Computed values

Calculations on fcc Cu asymmetric Σ75 grain boundary (3 -4 0)/(2 -11 10) (52.2°) with interstitial O (site ranked 69 of 96 from the most stable by a learned potential, 1.04 solute atoms per nm²) with PBEsol (remark: not checked against measurements; it moved off that site as it relaxed) yield a ΔE_seg (reference: solute at its most stable site in bulk Cu, negative = favourable) of -0.56 eV.
Calculations on the reaction MoO2(C2H5)I* → MoO2I* + C2H5* on Mo(110) with rev-vdW-DF2 (remark: this method missed its lab check) yield a transition-state energy relative to the adsorbed reactant of 0.45 eV.